Relaxed structures from a DFT study of interstitial H near the interface of SiO2 on relaxed Si0.25Ge0.75(001)

They can include metastable forms and reference structures, such as a clean host or a free molecule. Learned potentials proposed many of the starting structures, and made any amorphous part.

A periodic cell (Ge70H5O72Si66, net moment 1 μB), relaxed in r2SCAN:
213
Lattice="11.2212 0 0 0 11.2212 0 0.0683 0.5976 30.4881" pbc="T T T"
O 10.57 5.563 0.086
O 11.152 0.325 0.346
O 3.578 11.125 0.432
Ge 6.685 1.168 0.501
Ge 1.677 7.418 0.477
O 5.37 9.294 0.469
Si 4.801 4.81 0.707
Si 6.684 6.377 0.719
Si 0.982 1.493 0.818
Si 10.097 10.38 0.823
Si 9.637 4.491 0.88
Si 5.888 8.361 1.719
Si 2.771 0.371 1.816
Ge 5.677 2.929 1.923
Ge 2.911 5.806 1.862
Ge 8.353 0.182 2.03
Ge 0.107 8.642 1.952
Ge 11.051 3.036 2.107
Ge 8.315 5.743 2.316
Ge 4.184 1.593 3.324
Ge 1.463 4.4 3.327
Ge 4.304 7.25 3.28
Ge 7.057 9.81 3.318
Ge 1.591 10.017 3.308
Ge 9.87 7.264 3.41
Ge 9.717 1.589 3.517
Ge 7.02 4.18 3.581
Ge 0.044 0.124 4.739
Si 2.834 2.993 4.747
Si 2.92 8.609 4.738
Ge 5.595 11.294 4.683
Ge 5.573 5.728 4.783
Ge 0.036 5.776 4.77
Si 8.486 8.599 4.817
Si 8.44 2.929 4.986
Ge 1.444 1.581 6.125
Ge 7.071 7.148 6.129
Ge 1.479 7.211 6.119
Si 4.238 9.957 6.147
Ge 7.002 1.472 6.186
Si 4.179 4.347 6.167
Si 9.866 4.369 6.195
Si 9.863 9.966 6.164
Ge 5.591 2.942 7.547
Ge 5.64 8.568 7.519
Ge 2.852 11.36 7.536
Ge 0.033 2.967 7.557
Ge 8.464 5.75 7.571
Ge 2.823 5.755 7.556
Ge 0.033 8.58 7.555
Ge 8.468 11.326 7.574
Ge 4.209 1.556 9.004
Ge 9.848 1.558 8.982
Ge 1.438 4.341 8.996
Ge 7.054 4.316 8.974
Ge 4.232 7.176 8.963
Ge 9.837 7.179 9
Ge 7.058 9.917 8.979
Ge 1.461 9.956 8.993
Si 2.842 2.973 10.387
Si 8.473 2.95 10.368
Ge 5.614 5.732 10.369
Ge 11.216 5.718 10.398
Si 2.865 8.561 10.379
Si 8.437 8.565 10.389
Ge 5.642 11.335 10.379
Ge 0.03 11.357 10.405
Ge 7.089 1.554 11.748
Ge 1.462 7.132 11.744
Si 4.241 9.936 11.75
Si 9.815 9.943 11.728
Ge 1.466 1.59 11.793
Si 4.21 4.339 11.751
Si 9.813 4.31 11.773
Ge 7.034 7.155 11.768
Ge 5.655 2.995 13.104
Ge 11.189 8.521 13.071
Ge 2.907 11.359 13.145
Ge 11.238 2.99 13.207
Ge 2.832 5.691 13.197
Ge 8.412 5.688 13.152
Ge 5.593 8.55 13.185
Ge 8.493 11.351 13.165
Ge 1.391 9.935 14.419
Ge 9.844 7.069 14.538
Ge 4.35 1.576 14.565
Ge 9.855 1.577 14.633
Ge 6.965 4.381 14.643
Ge 4.145 7.161 14.629
Ge 7.104 9.901 14.561
Ge 1.446 4.316 14.721
Si 8.535 8.513 15.909
Si 2.674 8.576 15.915
Si 2.881 2.833 16.029
Si 8.404 2.979 15.956
Ge 0.099 11.332 15.966
Ge 5.77 11.332 15.991
Ge 11.252 5.817 16.126
Ge 5.584 5.875 16.103
Ge 3.793 10.335 17.043
Si 2.063 0.835 17.142
Si 10.296 9.514 17.122
Si 0.832 7.846 17.247
Si 7.211 1.527 17.343
Si 4.242 4.277 17.345
Si 6.851 7.696 17.322
Ge 9.851 4.226 17.441
H 10.818 3.202 18.055
H 6.886 5.586 18.226
O 8.424 0.924 18.315
Si 5.549 2.676 18.526
O 3.256 5.07 18.454
O 7.535 6.281 18.455
H 4.01 9.976 18.513
O 6.708 8.736 18.596
O 9.851 9.94 18.661
O 1.886 0.824 18.805
O 1.038 7.728 18.902
O 4.387 1.649 19.066
Si 8.88 5.513 19.234
Si 9.053 11.133 19.412
Si 2.355 4.657 19.738
O 0.851 5.244 19.653
O 9.906 6.688 19.664
Si 2.925 1.62 19.759
O 6.32 3.261 19.838
O 2.263 3.075 19.89
Si 0.297 6.741 19.944
Si 6.76 9.291 20.099
O 7.79 10.521 20.229
O 10.081 0.649 20.452
O 8.179 4.893 20.563
O 5.29 9.784 20.607
Si 6.726 4.288 20.997
O 5.592 5.44 21.026
O 2.977 5.214 21.112
O 7.223 8.088 21.101
O 3.155 1.022 21.227
O 4.039 7.562 21.265
O 0.585 7.184 21.463
Si 4.236 6.016 21.685
Si 4.468 9.029 21.791
Si 10.575 11.471 21.953
O 3.155 9.838 22.238
O 9.998 9.976 22.165
O 0.951 11.403 22.248
O 6.828 3.488 22.378
Si 2.561 11.341 22.416
Si 6.961 8.008 22.698
O 9.925 1.271 23.018
O 5.552 8.782 23.002
Si 0.494 6.935 23.056
O 6.912 6.469 23.176
O 4.23 5.833 23.293
O 10.998 5.527 23.384
O 8.163 8.668 23.508
Si 9.675 9.18 23.524
O 1.944 6.996 23.748
O 10.79 8.055 23.739
O 3.098 0.643 23.848
Si 6.571 3.044 23.91
O 5.183 2.245 24.067
O 7.716 1.987 24.329
Si 9.33 1.978 24.34
O 9.805 3.498 24.319
Si 3.208 6.301 24.465
Si 10.13 5.019 24.65
Si 7.181 5.921 24.684
O 6.597 4.409 24.8
O 9.716 10.155 24.771
Si 4.087 1.39 24.892
O 8.781 5.878 24.882
O 2.786 5.004 25.315
O 3.918 7.379 25.434
O 9.833 1.284 25.717
O 3.185 2.439 25.715
O 6.508 6.979 25.72
O 10.991 5.122 26.005
Si 10.256 10.973 26.01
O 4.786 11.598 25.96
O 0.646 10.842 26.125
Si 3.215 3.891 26.399
Si 5.171 7.593 26.44
O 5.218 9.161 26.854
O 4.66 4.216 27.039
Si 4.528 10.592 27.22
O 9.604 10.338 27.35
O 2.922 10.449 27.382
Si 1.448 11.057 27.522
O 2.196 3.879 27.629
Si 10.742 5.085 27.595
O 4.984 6.725 27.794
O 1.363 1.404 27.852
O 9.236 5.591 27.934
O 10.958 3.573 28.177
Si 5.237 5.172 28.204
O 6.803 4.778 28.308
O 0.587 6.117 28.259
Si 1.201 2.898 28.416
Si 10.311 9.772 28.692
O 0.652 10.242 28.675
O 5.066 11.162 28.656
O 10.345 8.172 28.859
Si 8.074 5.441 29.048
Si 0.18 7.094 29.493
O 4.526 4.949 29.638
H 7.437 2.31 29.741
O 7.539 6.839 29.722
O 9.5 10.405 29.93
O 1.588 2.876 29.976
O 8.667 4.479 30.231
Si 5.109 11.337 30.293
H 2.752 9.035 30.435

A periodic cell (Ge70H5O72Si66, net moment 1 μB), relaxed in r2SCAN:
213
Lattice="11.2212 0 0 0 11.2212 0 0.0683 0.5976 30.4881" pbc="T T T"
O 10.584 5.546 0.099
O 11.132 0.315 0.358
O 3.57 11.128 0.445
Ge 6.671 1.176 0.501
Ge 1.669 7.424 0.476
O 5.368 9.302 0.465
Si 4.794 4.818 0.719
Si 6.677 6.384 0.724
Si 0.965 1.484 0.816
Si 10.077 10.373 0.833
Si 9.632 4.491 0.889
Si 5.882 8.374 1.719
Si 2.76 0.382 1.823
Ge 5.674 2.94 1.934
Ge 2.906 5.821 1.869
Ge 8.341 0.193 2.036
Ge 0.102 8.647 1.958
Ge 11.048 3.039 2.11
Ge 8.313 5.756 2.318
Ge 4.175 1.609 3.331
Ge 1.457 4.412 3.329
Ge 4.299 7.268 3.286
Ge 7.047 9.825 3.325
Ge 1.583 10.029 3.316
Ge 9.864 7.278 3.418
Ge 9.711 1.601 3.523
Ge 7.019 4.199 3.591
Ge 0.041 0.142 4.75
Ge 5.59 0.093 4.69
Si 2.919 8.63 4.747
Si 2.832 3.016 4.755
Ge 0.035 5.795 4.774
Ge 5.574 5.753 4.793
Si 8.483 8.621 4.823
Si 8.444 2.95 4.995
Ge 1.443 1.606 6.134
Ge 1.477 7.231 6.125
Ge 7.069 7.178 6.144
Ge 6.999 1.495 6.192
Si 4.18 4.372 6.175
Si 9.87 4.396 6.204
Si 4.235 9.983 6.158
Si 9.86 9.988 6.173
Ge 2.855 0.171 7.547
Ge 5.643 8.607 7.54
Ge 0.043 3.003 7.569
Ge 5.594 2.97 7.556
Ge 2.827 5.784 7.565
Ge 8.469 5.779 7.58
Ge 0.035 8.605 7.562
Ge 8.468 11.355 7.583
Ge 4.212 1.59 9.02
Ge 9.846 1.6 8.982
Ge 7.061 4.344 8.981
Ge 1.454 4.373 9.016
Ge 4.234 7.209 8.973
Ge 9.84 7.21 9.011
Ge 1.46 9.988 8.997
Ge 7.059 9.963 9.006
Si 2.864 3.011 10.416
Si 8.478 2.985 10.384
Ge 5.624 5.767 10.369
Ge 11.223 5.751 10.41
Si 2.869 8.602 10.386
Si 8.444 8.602 10.402
Ge 0.034 11.409 10.395
Ge 5.649 11.391 10.414
Si 9.815 10.01 11.719
Ge 1.464 1.629 11.8
Ge 7.096 1.617 11.799
Si 9.826 4.34 11.787
Si 4.249 4.385 11.779
Ge 1.466 7.174 11.751
Ge 7.04 7.182 11.773
Si 4.245 9.974 11.762
Ge 11.205 8.605 13.04
Ge 2.91 11.407 13.149
Ge 11.241 3.019 13.231
Ge 5.7 3.082 13.191
Ge 2.846 5.735 13.197
Ge 8.435 5.732 13.162
Ge 5.598 8.577 13.185
Ge 8.501 11.391 13.195
Ge 1.399 9.979 14.424
Ge 9.853 7.166 14.492
Ge 4.34 1.633 14.568
Ge 4.155 7.196 14.641
Ge 7.097 9.927 14.568
Ge 9.853 1.616 14.674
Ge 1.465 4.356 14.718
Ge 7.056 4.465 14.755
Si 8.518 8.537 15.926
Si 2.682 8.618 15.913
Ge 0.113 5.981 16.003
Ge 0.094 11.354 15.975
Ge 5.734 11.362 15.953
Si 2.891 2.888 16.059
Si 8.457 2.987 16.095
Ge 5.566 5.92 16.157
Ge 3.788 10.384 17.02
Si 2.059 0.867 17.136
Si 10.316 9.512 17.117
Si 7.164 1.479 17.322
Si 0.869 7.895 17.259
Si 4.273 4.3 17.411
Si 7.089 7.355 17.418
H 11.242 3.89 17.538
Ge 9.795 3.712 18
O 8.307 0.718 18.255
O 7.799 6.213 18.327
O 6.512 8.492 18.471
H 4.015 10.032 18.486
Si 5.578 2.677 18.553
O 3.307 5.057 18.551
O 9.89 9.878 18.671
O 1.898 0.79 18.796
H 9.877 2.51 18.936
O 1.059 7.724 18.906
O 4.385 1.674 19.078
Si 8.889 5.508 19.288
Si 8.969 10.997 19.39
O 0.884 5.244 19.67
O 9.956 6.656 19.729
Si 2.921 1.601 19.757
Si 2.356 4.614 19.79
O 2.209 3.033 19.868
O 6.38 3.227 19.855
Si 0.331 6.737 19.966
Si 6.637 9.088 19.973
O 7.708 10.284 20.114
O 9.925 0.567 20.46
O 5.188 9.633 20.49
O 8.134 4.98 20.635
Si 6.713 4.296 21.009
O 5.517 5.383 21.04
O 7.102 7.921 21.014
O 3.16 1.003 21.222
O 2.934 5.087 21.213
O 3.918 7.479 21.29
O 0.642 7.181 21.485
Si 4.18 5.947 21.731
Si 4.391 8.957 21.741
Si 10.526 11.433 21.936
O 3.11 9.814 22.201
O 10.014 9.924 22.174
O 0.917 11.415 22.177
O 6.809 3.481 22.388
Si 2.525 11.322 22.39
Si 6.903 7.937 22.624
O 5.51 8.744 22.925
O 9.886 1.224 23.016
Si 0.482 6.902 23.067
O 6.854 6.425 23.175
O 4.206 5.809 23.341
O 10.987 5.485 23.369
O 8.122 8.622 23.385
Si 9.632 9.12 23.509
O 10.741 7.995 23.747
O 3.051 0.616 23.834
O 1.911 6.978 23.802
Si 6.54 3.024 23.909
O 5.158 2.207 24.049
Si 9.303 1.94 24.339
O 7.691 1.975 24.335
O 9.818 3.449 24.339
Si 3.183 6.289 24.504
Si 10.111 4.986 24.636
Si 7.144 5.889 24.681
O 6.55 4.381 24.817
O 9.621 10.065 24.785
Si 4.053 1.361 24.872
O 8.747 5.828 24.851
O 2.768 4.995 25.36
O 3.898 7.377 25.457
O 9.79 1.215 25.705
O 3.169 2.421 25.704
O 6.492 6.96 25.722
O 4.747 11.567 25.944
O 10.961 5.128 25.997
Si 10.196 10.901 26.001
O 0.59 10.767 26.111
Si 3.202 3.861 26.413
Si 5.16 7.578 26.451
O 5.199 9.146 26.876
O 4.644 4.178 27.069
Si 4.492 10.576 27.217
O 9.557 10.294 27.361
O 2.883 10.437 27.372
Si 1.399 11.025 27.499
O 2.176 3.84 27.634
Si 10.721 5.083 27.587
O 1.292 1.378 27.808
O 4.974 6.701 27.801
O 9.218 5.593 27.938
O 10.928 3.568 28.164
Si 5.223 5.151 28.217
O 6.79 4.763 28.328
O 0.571 6.109 28.255
Si 1.159 2.866 28.397
Si 10.278 9.751 28.703
O 0.618 10.224 28.673
O 5.025 11.163 28.652
O 10.32 8.153 28.885
Si 8.061 5.439 29.055
Si 0.173 7.081 29.496
H 7.429 2.322 29.747
O 4.513 4.944 29.657
O 7.526 6.839 29.726
O 9.476 10.394 29.944
O 1.557 2.836 29.955
O 8.659 4.484 30.242
Si 5.093 11.342 30.288
H 2.741 9.044 30.434

A periodic cell (Ge70H5O72Si66, net moment 1 μB), relaxed in r2SCAN:
213
Lattice="11.2212 0 0 0 11.2212 0 0.0683 0.5976 30.4881" pbc="T T T"
O 10.556 5.586 0.123
O 11.115 0.311 0.345
O 3.573 11.131 0.422
Ge 6.672 1.185 0.498
Ge 1.667 7.427 0.479
O 5.369 9.306 0.453
Si 4.789 4.829 0.701
Si 6.677 6.386 0.711
Si 0.954 1.478 0.79
Si 10.067 10.361 0.819
Si 9.625 4.497 0.891
Si 5.876 8.374 1.707
Si 2.752 0.38 1.797
Ge 5.657 2.945 1.918
Ge 2.9 5.819 1.863
Ge 8.333 0.188 2.022
Ge 0.09 8.643 1.954
Ge 11.046 3.036 2.09
Ge 8.295 5.751 2.318
Ge 4.155 1.611 3.311
Ge 1.442 4.412 3.316
Ge 4.287 7.272 3.273
Ge 7.031 9.827 3.313
Ge 1.57 10.034 3.301
Ge 9.845 7.276 3.41
Ge 9.699 1.602 3.502
Ge 6.992 4.2 3.583
Ge 0.022 0.143 4.732
Ge 5.567 0.093 4.674
Si 2.809 3.012 4.738
Si 2.9 8.631 4.731
Ge 0.013 5.789 4.762
Ge 5.55 5.756 4.782
Si 8.461 8.619 4.811
Si 8.422 2.946 4.973
Ge 1.417 1.606 6.119
Ge 1.453 7.232 6.106
Ge 7.043 7.18 6.131
Si 4.21 9.984 6.144
Ge 6.974 1.497 6.173
Si 4.149 4.373 6.154
Si 9.84 4.39 6.189
Si 9.836 9.99 6.154
Ge 2.823 0.169 7.531
Ge 5.56 2.973 7.529
Ge 2.795 5.782 7.547
Ge 5.613 8.605 7.527
Ge 11.227 8.604 7.54
Ge 11.229 2.993 7.556
Ge 8.437 5.775 7.563
Ge 8.44 11.353 7.563
Ge 4.178 1.597 8.993
Ge 9.812 1.587 8.974
Ge 7.014 4.348 8.96
Ge 1.41 4.375 8.992
Ge 4.196 7.207 8.956
Ge 9.806 7.211 8.988
Ge 1.424 9.986 8.98
Ge 7.029 9.966 8.987
Si 2.815 3.011 10.386
Si 8.427 2.981 10.351
Ge 5.583 5.77 10.361
Ge 11.183 5.754 10.389
Si 2.828 8.597 10.366
Si 8.41 8.601 10.382
Ge 5.611 11.397 10.384
Ge 11.213 11.385 10.395
Si 9.762 4.345 11.741
Ge 1.421 7.175 11.737
Si 4.207 9.98 11.724
Si 9.778 9.976 11.732
Ge 1.423 1.623 11.774
Ge 7.056 1.614 11.775
Si 4.186 4.386 11.752
Ge 6.999 7.203 11.757
Ge 5.63 3.073 13.144
Ge 8.38 5.735 13.13
Ge 11.157 8.562 13.078
Ge 2.876 11.397 13.119
Ge 11.171 3.018 13.166
Ge 2.797 5.74 13.182
Ge 5.561 8.612 13.167
Ge 8.449 11.377 13.176
Ge 1.368 9.981 14.408
Ge 4.311 1.613 14.541
Ge 9.798 7.106 14.529
Ge 9.799 1.615 14.626
Ge 4.113 7.228 14.604
Ge 7.045 9.953 14.592
Ge 1.378 4.356 14.652
Ge 6.958 4.479 14.683
Si 2.786 2.858 15.937
Si 8.476 8.538 15.922
Si 2.644 8.623 15.912
Ge 0.052 11.364 15.945
Si 8.389 3.038 15.991
Ge 5.726 11.421 16.021
Ge 11.215 5.831 16.093
Ge 5.521 5.964 16.122
Ge 3.743 10.403 17.037
Si 2.016 0.894 17.101
Si 10.295 9.511 17.094
Si 4.126 4.306 17.18
Si 0.812 7.836 17.229
Si 7.225 1.56 17.389
Si 7.048 7.388 17.434
Ge 9.901 4.218 17.451
H 10.926 3.171 17.919
O 8.464 0.861 18.258
O 7.734 6.271 18.387
O 3.279 4.87 18.49
O 6.503 8.549 18.476
H 3.939 10.081 18.519
H 5.701 4.123 18.57
O 9.925 9.916 18.654
O 1.882 0.927 18.758
Si 5.79 2.646 18.865
O 0.987 7.7 18.879
O 4.317 1.946 18.977
Si 8.874 5.471 19.206
Si 9.049 11.067 19.381
O 0.887 5.222 19.634
Si 2.921 1.668 19.752
Si 2.359 4.595 19.797
O 9.924 6.572 19.799
Si 0.309 6.7 19.96
Si 6.691 9.147 19.973
O 2.181 3.041 20.117
O 7.752 10.361 20.057
O 6.406 2.7 20.38
O 8.153 4.708 20.448
O 10.016 0.609 20.461
O 5.253 9.691 20.516
O 7.175 7.981 21.015
O 3.274 0.881 21.101
Si 6.826 4.078 21.131
O 5.606 5.15 21.084
O 2.996 5.239 21.114
O 4.212 7.453 21.361
O 0.677 7.182 21.454
Si 4.322 5.884 21.731
Si 4.517 8.983 21.787
Si 10.615 11.474 21.939
O 3.18 9.773 22.226
O 10.119 9.956 22.164
O 1.014 11.464 22.175
Si 2.629 11.309 22.344
O 7.146 3.601 22.623
Si 6.993 7.983 22.632
O 9.941 1.243 23.024
Si 0.591 6.928 23.045
O 5.657 8.873 22.965
O 6.847 6.477 23.199
O 4.26 5.666 23.333
O 11.098 5.517 23.372
O 8.276 8.569 23.362
Si 9.756 9.137 23.496
O 3.204 0.665 23.745
O 2.045 6.994 23.728
O 10.898 8.047 23.75
O 5.305 2.255 24.103
Si 6.695 3.075 24.076
O 9.956 3.468 24.343
Si 9.432 1.962 24.383
O 7.823 2.015 24.538
Si 3.276 6.273 24.47
Si 10.201 5.017 24.621
Si 7.222 5.944 24.696
Si 4.144 1.401 24.847
O 8.83 5.858 24.77
O 9.687 10.091 24.765
O 6.624 4.45 24.958
O 2.791 5.053 25.393
O 4.045 7.376 25.362
O 3.209 2.458 25.626
O 9.993 1.225 25.711
O 6.632 7.037 25.752
O 4.773 11.594 25.946
O 11.005 5.186 26.005
Si 10.298 10.887 25.991
O 0.682 10.676 26.113
Si 3.221 3.87 26.395
Si 5.249 7.602 26.423
O 5.253 9.166 26.862
O 4.656 4.16 27.073
Si 4.544 10.591 27.215
O 9.62 10.304 27.342
O 2.945 10.418 27.407
Si 1.455 10.989 27.509
O 2.181 3.808 27.6
Si 10.738 5.074 27.586
O 5.009 6.701 27.749
O 1.316 1.349 27.772
O 9.231 5.583 27.928
O 10.929 3.538 28.112
Si 5.238 5.157 28.198
O 6.801 4.758 28.327
O 0.59 6.062 28.305
Si 1.16 2.837 28.358
O 5.08 11.184 28.644
Si 10.315 9.745 28.691
O 0.658 10.216 28.692
O 10.352 8.143 28.844
Si 8.073 5.437 29.046
Si 0.179 7.075 29.506
O 4.511 4.979 29.633
H 7.427 2.331 29.742
O 7.535 6.838 29.716
O 1.541 2.817 29.92
O 9.489 10.37 29.924
O 8.672 4.483 30.233
Si 5.107 11.352 30.282
H 2.741 9.046 30.44

A periodic cell (Ge70H5O72Si66, charge -1), relaxed in r2SCAN:
213
Lattice="11.2212 0 0 0 11.2212 0 0.0683 0.5976 30.4881" pbc="T T T"
O 10.575 5.56 0.084
O 11.143 0.317 0.337
O 5.378 9.297 0.442
O 3.577 11.123 0.43
Ge 6.678 1.176 0.495
Ge 1.675 7.42 0.471
Si 4.801 4.818 0.707
Si 6.687 6.38 0.713
Si 0.976 1.484 0.805
Si 10.088 10.372 0.813
Si 9.643 4.492 0.883
Si 5.887 8.371 1.704
Si 2.766 0.375 1.812
Ge 5.674 2.936 1.924
Ge 2.912 5.814 1.862
Ge 0.103 8.643 1.948
Ge 8.35 0.186 2.021
Ge 11.058 3.036 2.099
Ge 8.316 5.749 2.311
Ge 4.177 1.601 3.322
Ge 1.462 4.407 3.325
Ge 4.305 7.265 3.273
Ge 7.05 9.819 3.31
Ge 1.586 10.025 3.305
Ge 9.866 7.27 3.412
Ge 9.716 1.595 3.509
Ge 7.018 4.193 3.582
Ge 0.042 0.135 4.74
Si 2.832 3.005 4.749
Si 2.919 8.622 4.736
Ge 5.593 11.306 4.682
Ge 5.573 5.746 4.784
Ge 0.035 5.785 4.77
Si 8.481 8.612 4.814
Si 8.442 2.938 4.98
Ge 1.441 1.595 6.129
Ge 1.477 7.223 6.117
Ge 7.067 7.168 6.137
Si 4.234 9.972 6.148
Ge 7.002 1.487 6.183
Si 4.178 4.362 6.165
Si 9.864 4.379 6.195
Si 9.859 9.978 6.164
Ge 2.851 0.156 7.542
Ge 5.59 2.958 7.546
Ge 5.636 8.593 7.534
Ge 0.03 2.981 7.565
Ge 2.823 5.771 7.557
Ge 8.464 5.764 7.571
Ge 0.03 8.592 7.556
Ge 8.468 11.344 7.576
Ge 4.209 1.578 9.011
Ge 9.844 1.573 8.994
Ge 7.053 4.331 8.975
Ge 1.44 4.359 8.999
Ge 4.225 7.195 8.971
Ge 9.835 7.191 9.004
Ge 1.453 9.974 8.994
Ge 7.055 9.951 8.992
Si 2.839 2.991 10.394
Si 8.467 2.97 10.378
Ge 5.613 5.749 10.369
Ge 11.216 5.731 10.406
Si 2.854 8.583 10.385
Si 8.438 8.59 10.385
Ge 0.029 11.373 10.416
Ge 5.644 11.376 10.403
Si 4.238 9.958 11.75
Si 9.8 9.965 11.739
Ge 1.455 1.619 11.804
Ge 7.102 1.583 11.79
Si 9.833 4.307 11.781
Si 4.209 4.365 11.757
Ge 1.454 7.151 11.758
Ge 7.032 7.182 11.757
Ge 5.656 3.046 13.135
Ge 8.428 5.719 13.122
Ge 11.176 8.541 13.08
Ge 2.903 11.385 13.142
Ge 11.184 2.942 13.25
Ge 2.833 5.716 13.209
Ge 5.582 8.564 13.183
Ge 8.551 11.415 13.205
Ge 1.371 9.971 14.411
Ge 9.824 7.088 14.549
Ge 7.1 9.938 14.52
Ge 4.331 1.613 14.569
Ge 6.948 4.508 14.635
Ge 1.429 4.324 14.694
Ge 4.129 7.201 14.656
Ge 9.689 1.736 14.794
Si 2.646 8.616 15.901
Si 8.495 8.553 15.904
Ge 0.041 11.382 15.902
Si 2.859 2.869 16.038
Ge 5.756 11.351 15.96
Ge 0.041 5.829 16.118
Ge 5.558 5.927 16.16
Si 8.084 3.373 16.398
Ge 3.759 10.387 17.01
Si 2.001 0.848 17.102
Si 10.314 9.524 17.077
Si 0.828 7.85 17.244
H 7.183 4.238 17.349
Si 7.161 1.489 17.366
Si 4.273 4.26 17.376
Si 7.07 7.425 17.427
Ge 9.967 4.274 17.544
H 10.971 3.194 17.969
O 8.423 0.844 18.242
O 7.876 6.458 18.44
O 3.317 5.021 18.531
O 6.445 8.577 18.451
H 3.965 10.028 18.479
Si 5.523 2.619 18.566
O 9.89 9.901 18.639
O 1.804 0.793 18.769
O 1.01 7.738 18.903
O 4.293 1.616 19.011
Si 8.934 5.569 19.268
Si 9.008 11.05 19.352
Si 2.851 1.581 19.72
O 0.919 5.266 19.68
Si 2.377 4.603 19.779
O 2.179 3.028 19.882
O 9.974 6.638 19.939
Si 6.634 9.167 19.947
O 6.16 3.158 19.966
Si 0.36 6.75 20.007
O 7.703 10.373 20.046
O 9.971 0.596 20.439
O 8.131 4.839 20.49
O 5.195 9.7 20.512
Si 6.698 4.274 20.975
O 5.588 5.452 21.048
O 7.126 8.015 21.002
O 3.114 0.98 21.186
O 3.001 5.073 21.188
O 3.937 7.505 21.255
O 0.766 7.207 21.505
Si 4.217 5.975 21.701
Si 4.396 8.981 21.732
Si 10.53 11.447 21.921
O 10.005 9.936 22.138
O 3.105 9.814 22.217
O 0.91 11.414 22.228
O 6.861 3.533 22.399
Si 2.524 11.325 22.386
Si 6.915 7.987 22.608
O 5.505 8.756 22.925
O 9.863 1.23 22.996
Si 0.527 6.932 23.072
O 6.899 6.472 23.159
O 4.219 5.858 23.318
O 11.048 5.503 23.367
O 8.114 8.684 23.399
Si 9.639 9.143 23.482
O 10.731 8 23.711
O 3.086 0.642 23.812
Si 6.566 3.069 23.907
O 1.927 7.033 23.861
O 5.185 2.246 24.048
Si 9.322 1.962 24.325
O 9.864 3.462 24.306
O 7.711 2.023 24.36
Si 3.216 6.318 24.501
Si 10.152 4.997 24.615
Si 7.185 5.927 24.659
O 6.567 4.429 24.813
O 8.788 5.841 24.824
O 9.677 10.092 24.755
Si 4.081 1.384 24.855
O 2.801 5.009 25.34
O 3.947 7.383 25.466
O 9.824 1.238 25.688
O 3.191 2.434 25.695
O 6.549 6.997 25.714
O 4.774 11.585 25.928
O 10.985 5.127 25.989
Si 10.236 10.924 25.977
O 0.63 10.793 26.094
Si 3.224 3.877 26.398
Si 5.213 7.596 26.447
O 5.242 9.166 26.868
O 4.664 4.197 27.055
Si 4.524 10.592 27.201
O 9.594 10.308 27.332
O 2.916 10.438 27.353
Si 1.434 11.034 27.485
O 2.196 3.853 27.62
Si 10.738 5.078 27.577
O 1.337 1.385 27.805
O 5.034 6.717 27.797
O 9.233 5.583 27.926
O 10.95 3.562 28.15
Si 5.249 5.159 28.208
O 6.81 4.749 28.324
O 0.585 6.103 28.252
Si 1.188 2.873 28.388
O 5.045 11.18 28.639
Si 10.307 9.759 28.677
O 0.647 10.229 28.651
O 10.344 8.159 28.851
Si 8.08 5.429 29.048
Si 0.183 7.085 29.485
O 4.524 4.955 29.638
H 7.428 2.318 29.733
O 7.543 6.829 29.716
O 1.576 2.844 29.947
O 9.499 10.397 29.915
O 8.679 4.473 30.232
Si 5.104 11.344 30.279
H 2.746 9.038 30.424
